Simulation summary

monoclinic K2TiS2F2 in C2/m / r2SCAN+rVV10 / ΔHf: -2.46 eV per atom
orthorhombic potassium copper antimonide KCu2Sb4 in Fddd / r2SCAN+rVV10 / ΔHf: -0.09 eV per atom
monoclinic potassium telluride KTe3 in C2/m / r2SCAN+rVV10 / ΔHf: -0.45 eV per atom
triclinic VO2(ClO2) in P1 / r2SCAN+rVV10 / ΔHf: -1.34 eV per atom
rhombohedral barium tin phosphide BaSn2P2 in R-3m / r2SCAN+rVV10 / ΔHf: -0.61 eV per atom
tetragonal mercury selenide Hg3Se in P4/mmm / DFT (r2SCAN) / ΔHf: -0.01 eV per atom
tetragonal niobium ruthenium platinum silicide NbRuPt4Si in P4/mmm / DFT (r2SCAN) / ΔHf: -0.70 eV per atom
PdSeBr2 in P-1 / r2SCAN+rVV10 / ΔHf: -0.34 eV per atom
ZrSe3 in P21/m / r2SCAN+rVV10 / ΔHf: -1.24 eV per atom
monoclinic AgNO3·H2O in C2 / r2SCAN+D4 / ΔHf: -0.58 eV per atom
rhombohedral lithium cadmium bromide LiCdBr3 in R3c / r2SCAN+rVV10 / ΔHf: -1.29 eV per atom
tetragonal barium iridium hydride Ba2IrH4 in I4/mmm / DFT (r2SCAN) / ΔHf: -0.66 eV per atom
Li5Sb4 in I4/mmm / r2SCAN+rVV10 / ΔHf: -0.44 eV per atom
tetragonal Pt3In intermetallic in I4/mmm / DFT (r2SCAN) / ΔHf: -0.36 eV per atom
cubic Ca3YSbTe3 in Pm-3m / hybrid DFT (HSE06) / ΔHf: -1.56 eV per atom
tetragonal TiGeTe in P4/nmm / r2SCAN+rVV10 / ΔHf: -0.64 eV per atom
trigonal barium calcium lanthanum hydride BaCaLaH7 in P3m1 / DFT (r2SCAN) / ΔHf: -0.63 eV per atom
tetragonal LuZn2Ga2 intermetallic in I4/mmm / DFT (r2SCAN) / ΔHf: -0.43 eV per atom
K2TlInTe4 in I-42m / DFT-PBEsol / ΔHf: -0.59 eV per atom
tetragonal thallium barium vanadium oxide Tl4BaV2O8 in I4_1/a / DFT (r2SCAN) / ΔHf: -2.07 eV per atom
orthorhombic rhenium iron phosphide ReFeP in Pnma / r2SCAN+rVV10 / ΔHf: -0.29 eV per atom
monoclinic scandium niobium oxide ScNb3O6 in Cm / DFT (r2SCAN) / ΔHf: -2.73 eV per atom
tetragonal beryllium gallium selenide BeGa2Se4 in I-42m / DFT (r2SCAN) / ΔHf: -0.78 eV per atom
Li3NdBi2 in P-3m1 / r2SCAN+rVV10 / ΔHf: -0.84 eV per atom